Simulation summary

Ge5Si2 [Cm, monoclinic], Vac_Si⁰ center (site 2 of 4), 42-atom cell, Ge-rich growth conditions
functional: r2SCAN
remark: doubtful
defect formation enthalpy ΔH_f: 2.98 eV

Sc4IrPd3 [P4/mmm, tetragonal], Li_Pd center (14-fold site), site fraction 1/12
functional: PBEsol
substitution energy E_sub: 1.77 eV

PdNi2Se2 [C2/m], neutral Ni vacancy, 40-atom cell, from the pure elements
functional: PET-OMat-S (machine-learned potential)
defect formation enthalpy ΔH_f: 0.49 eV

Sc3Pt2 [P-3m1, trigonal]
functional: r2SCAN
cell volume per atom: 20.4 Å³/atom

Pb2FeNbO6 [Amm2, orthorhombic], Vac_O⁰ center (next to 2 Fe), periodic cell with 30 atoms
functional: HSE06
remark: not the ground state
near-Fermi-level density of states (DOS, window half-width ≈ 0.4 eV): 0.005 states/eV per atom
total spin magnetic moment of the cell: 13 Bohr magnetons
maximum local spin moment: 4.058 Bohr magnetons

Mg3Ir2PtIn3 [P-62m, hexagonal], Vac_Mg⁰ center, periodic cell with 27 atoms
functional: r2SCAN
near-Fermi-level density of states (DOS, window half-width ≈ 0.4 eV): 0.426 states/eV per atom

silicon monotelluride [P-3m1, trigonal], I_Te center (site 3 of 3), site fraction 1/24
functional: PET-OMat-S (machine-learned potential)
remark: doubtful: it includes the strain energy of another functional's geometry
substitution energy E_sub: 0.20 eV

CoNi3Al4 [Cmmm]
functional: HSE06
near-Fermi-level density of states (DOS, window half-width ≈ 0.4 eV): 0.226 states/eV per atom
near-E_F spin polarization: -4.33 %
maximum local spin moment: 1.450 Bohr magnetons

La3PdPtGe2 [C2/c, monoclinic]
functional: HSE06
computed band gap: 0.00 eV

ordered K0.5Na0.5CuTe [P-3m1, trigonal], (11-20) surface plane, d_slab = 8.8 Å
functional: HSE06
E_vac − E_VBM: 4.82 eV

PdFeCl4 [I-4, tetragonal], Vac_Pd⁰ center, periodic cell with 24 atoms
functional: B3PW91
computed maximum gap around the Fermi energy: 0.764 eV
computed E_LUMO − E_HOMO: 0.764 eV
total spin magnetic moment of the cell: 18 Bohr magnetons
maximum local spin moment: 3.876 Bohr magnetons

Mo [Im-3m]
functional: SevenNet-0 (machine-learned potential)
bulk elastic modulus: 252 GPa
expt.: bulk modulus = 267 GPa (isothermal, pressure derivative fixed from ultrasonics, diamond anvil cell XRD)